Calculated properties

* Cs3V7O16 (P-1): r²SCAN+U crystallographic density D_x 3.44 g/cc, decomposition energy (negative if stable) 32 meV per atom
* Pb4GdTe5 (C2/m): r²SCAN+rVV10 crystallographic density D_x 7.95 g/cc, decomposition energy (negative if stable) 82 meV per atom, cohesive energy of the solid 3.59 eV per atom, DOS(E_F) 0.61 per eV per atom
* BeNiI (P4/nmm, tetragonal): r²SCAN+rVV10 crystallographic density D_x 5.10 g/cc, cohesive energy of the solid 3.22 eV per atom, DOS(E_F) 0.54 per eV per atom
* CsIr2SnAs (I4mm, tetragonal): r2SCAN crystallographic density D_x 8.86 g/cc, decomposition energy (negative if stable) -4 meV per atom, cohesive energy of the solid 4.63 eV per atom, DOS(E_F) 0.20 per eV per atom
* YTi2Si2 (I4/mmm, tetragonal): r2SCAN crystallographic density D_x 4.32 g/cc, decomposition energy (negative if stable) 52 meV per atom, cohesive energy of the solid 5.33 eV per atom, DOS(E_F) 0.32 per eV per atom
* ThTaN3 (R3c): r2SCAN crystallographic density D_x 11.39 g/cc, decomposition energy (negative if stable) 12 meV per atom, cohesive energy of the solid 7.35 eV per atom
* Na3Co2FeO6 (C2/m): r2SCAN crystallographic density D_x 4.84 g/cc, decomposition energy (negative if stable) 35 meV per atom, cohesive energy of the solid 4.49 eV per atom
* LaRhIn2 (Cmcm, orthorhombic): r2SCAN crystallographic density D_x 8.43 g/cc, decomposition energy (negative if stable) -63 meV per atom, cohesive energy of the solid 4.31 eV per atom, DOS(E_F) 0.40 per eV per atom